{"compound": "Zr8O3N2", "space_group": "C2/m", "method": "DFT (r2SCAN)", "interband ε2 (0.5 eV)": 52, "interband ε2 (0.75 eV)": 38, "interband ε2 (1 eV)": 27, "interband ε2 (1.25 eV)": 22, "interband ε2 (1.5 eV)": 19, "interband ε2 (2 eV)": 17}
{"compound": "Fe5Zn2B2", "space_group": "Cmce", "method": "DFT (r2SCAN)", "resistivity times mean free path along worst axis [×10⁻¹⁶ Ω m²]": 22.3, "spin polarisation of current [%]": 63}
{"compound": "RhAgZn6", "space_group": "Pmm2", "method": "DFT (r2SCAN)", "formation energy [eV per atom]": -0.19}
{"compound": "ScTaSn", "space_group": "P4/nmm", "method": "DFT (r2SCAN)", "site moments (Sc) [μB]": 0.19, "site moments (Ta) [μB]": 0.06}
{"compound": "VWMoCr", "space_group": "F-43m", "method": "DFT (r2SCAN)", "log moment slope with log volume": 11.6, "hydrostatic bulk modulus [GPa]": 186}
{"compound": "C14H17NO3S", "space_group": "P21", "method": "r²SCAN+rVV10", "electrons per atom (filled shells, C 2p)": 2.9, "band centre from the valence band top (filled shells, C 2p) [eV]": -4.01, "electrons per atom (filled shells, H 1s)": 0.7, "band centre from the valence band top (filled shells, H 1s) [eV]": -5.23, "electrons per atom (filled shells, O 2p)": 4.9, "band centre from the valence band top (filled shells, O 2p) [eV]": -2.62}
{"compound": "C4H8AsOPS2", "space_group": "P-1", "method": "r²SCAN+rVV10", "electrons per atom (filled shells, As 4p)": 2.7, "band centre from the valence band top (filled shells, As 4p) [eV]": -2.63, "electrons per atom (filled shells, P 3p)": 1.9, "band centre from the valence band top (filled shells, P 3p) [eV]": -4.84, "electrons per atom (filled shells, O 2p)": 4.9, "band centre from the valence band top (filled shells, O 2p) [eV]": -2.88}
{"compound": "LiClO4", "space_group": "Pnma", "method": "DFT (r2SCAN)", "mean Bader basin volume (Li) [Å³]": 3.3, "mean Bader basin volume (Cl) [Å³]": 5.1, "mean Bader basin volume (O) [Å³]": 15.4}
{"compound": "SrAu2Sb2", "space_group": "P4/nmm", "method": "r²SCAN+rVV10", "resistivity times mean free path along worst axis [×10⁻¹⁶ Ω m²]": 45.2}
{"compound": "SrZrTeO6", "space_group": "P-31c", "method": "DFT (r2SCAN)", "bulk over shear modulus": 2.13, "longitudinal sound speed [km/s]": 5.56, "transverse sound speed [km/s]": 2.99, "mean sound speed [km/s]": 3.34, "Debye temperature [K]": 404, "minimum lattice thermal conductivity [W/(m K)]": 1.1}
{"compound": "TlNiInBr6", "space_group": "P312", "method": "r²SCAN+U+rVV10", "formation energy [eV per atom]": -0.85}
{"compound": "AgSnVO5", "space_group": "C2/c", "method": "DFT (r2SCAN)", "density [g/cm³]": 5.50}
{"compound": "Pb4O(PO4)2", "space_group": "P2_1/c", "method": "DFT (r2SCAN)", "bulk over shear modulus": 1.49, "longitudinal sound speed [km/s]": 2.97, "transverse sound speed [km/s]": 1.77, "mean sound speed [km/s]": 1.96, "Debye temperature [K]": 231, "minimum lattice thermal conductivity [W/(m K)]": 0.57}
{"compound": "SrCaPt10", "space_group": "Pmmm", "method": "DFT (r2SCAN)", "states at the Fermi level per eV per atom of its element (Sr 4d)": 0.11, "states at the Fermi level per eV per atom of its element (Ca 3d)": 0.080, "states at the Fermi level per eV per atom of its element (Pt 5d)": 0.54}
{"compound": "ThPaN3", "space_group": "Pnma", "method": "DFT (r2SCAN)", "r2SCAN gap without the coupling [eV]": 2.28}
{"compound": "AlNpF6", "space_group": "Fm-3m", "method": "DFT (r2SCAN)", "energy above hull [meV/atom]": 113, "cohesive energy [eV/atom]": 5.58, "density [g/cm³]": 4.48}